Calculated properties

crystal; system; theory; remark; result
Ga_As defect near the Al₂O₃/In₀.₅Ga₀.₅As(001) interface with cation termination; at a depth of 0.7 Å in In₀.₅Ga₀.₅As from interface 2 with Al₂O₃, bottom In₀.₅Ga₀.₅As(001) face with cation termination, site with bonds to 2 Ga and 2 In; HISS; "one site in one model; includes a wider rearrangement of the stack; the defect moves or rebonds away from this site; not converged with the cell's size; the same calculation in HSE06 missed its lab check"; effective electron correlation energy, U_eff, of the defect in charge state +1 -0.28 eV
O_i near the o-HfO₂(100)/a-SiO₂ interface; 0.1 Å into the orthorhombic HfO2 from interface 1, bonded to 1 Hf + 1 O at charge +1, bonded to 1 Hf + 1 Si at charge -2; r2SCAN meta-GGA; "one site in one model; the same calculation in HSE06 missed its lab check"; "effective electron correlation energy, U_eff, of the defect in charge state 0 0.73 eV; effective electron correlation energy, U_eff, of the defect in charge state -1 -0.91 eV"
interstitial-type O defect near the boundary of non-crystalline La₂O₃ on non-crystalline SiO₂; 2.0 Å into the amorphous SiO2 from interface 1, bonded to 1 La + 1 O + 1 Si at charge 0, bonded to 2 Si at charge -2; HISS; "one site in one model; includes a wider rearrangement of the stack; the defect moves or rebonds away from this site; not converged with the cell's size; its depth differs with its charge; the same calculation in HSE06 missed its lab check"; effective electron correlation energy, U_eff, of the defect in charge state -1 -2.05 eV
interstitial carbon near the interfaces of SiO₂ with the two polar faces of 4H-SiC (model 3); 3.6 Å into the 4H-SiC from interface 2, the C face, (000-1), of 4H-SiC against SiO2, bonded to 1 C + 3 Si at charge +2, bonded to 1 C + 3 Si at charge -2; HISS; "one site in one model; includes a wider rearrangement of the stack; its depth differs with its charge; the same calculation in HSE06 missed its lab check"; effective electron correlation energy, U_eff, of the defect in charge state 0 0.08 eV